[DFT (PBEsol)] LuH (R-3m): volume = 15.4 Å³ per atom